Simulation summary

At the DFT (r2SCAN) level, a Ga vacancy with added H near the interface of amorphous Al2O3 on amorphous InGaZnO4 (2.2 Å into the amorphous InGaZnO4 from interface 1) (remark: one site in one model; a metastable level in HSE06; the glass itself may hold the carrier; the passivant doesn't stay bonded at the defect; includes a wider rearrangement of the stack; an unsure charge correction; its depth differs with its charge; the same calculation in HSE06 missed its lab check) shows an ε(0/-1) − E_VBM, a-InGaZnO₄ of 1.07 eV and an ε(-1/-2) − E_VBM, a-InGaZnO₄ of 0.61 eV.